Computed values

Crystal, Space group, System, Method, Result
ZrSiO₄ (zirconium silicate), "P4/nbm, #125", -, DFT (PBE), hole conductivity effective mass (directional harmonic mean) 1.892 m₀
Li₅PS₄Cl₂, "Amm2, #38", -1% equibiaxial strain in (001), DFT (PBEsol), hole conductivity effective mass (directional harmonic mean) 1.265 m₀; elastic strain energy 0.847 meV per atom; average of the two in-plane principal stresses (tension taken as positive) -0.696 GPa